Simulation summary

## hexagonal Al1 C1 Ti1 W1 in P-6m2, P-6m2-ordered, unlike-pair fraction 0%
PET-MAD-S 1.6 (machine-learned potential) results
bulk modulus: 159 GPa

## cubic F4 Ga1 Li1 in P-43m
DFT (PBEsol) results
low-frequency dielectric constant: 8.4

## hexagonal Co3 Ge2 Nb3 Si1 in P-62m
DFT (PBEsol) results
density ρ: 8.560 g/cm3
mean nearest-neighbour (NN) spacing: 2.440 Å
a-axis length: 6.197 Å
unit-cell parameter c: 3.667 Å
Nb-site bond length averaged over the 15 nearest neighbours: 2.878 Å

## trigonal Au1 Ni2 Pt1 Si2 in P3m1, biaxially strained by -1.5% in the (0001) plane
DFT-LDA results
a-axis length: 3.778 Å
unit-cell parameter c: 6.491 Å
density ρ: 11.71 g/cm3
mean nearest-neighbour (NN) spacing: 2.298 Å
d_min(Ni–first shell): 2.180 Å
longest center-to-vertex distance in the Ni coordination polyhedron: 2.915 Å

## tetragonal tantalum heminitride in I4_1/amd
DFT (PBE) results
remark: doubtful: it includes the strain energy of another functional's geometry
enthalpy of formation: -0.83 eV per atom
lab value: Ta2N (phase not stated): formation enthalpy = -270.9 kJ/mol, or -0.9359 eV/atom (298 K)

## AlNi in C2/m
DFT (PBEsol) results
electronic density of states near the Fermi level (within about 0.2 eV): 0.385 states/eV per atom
average band velocity magnitude at E_F: 4.957 10⁵ m/s

## monoclinic Co1 Fe1 in Cm, under uniaxial strain of +2.4% in the [100] direction, other dimensions fixed
DFT-LDA results
net spin moment: 2.22 μB/atom
lab value: unstrained Co1 Fe1 (Pm-3m): saturation moment per atom = 2.5 μB (0 K)

## titanous fluoride, ultrathin sheet
r2SCAN meta-GGA results
calculated band-gap energy: 0.52 eV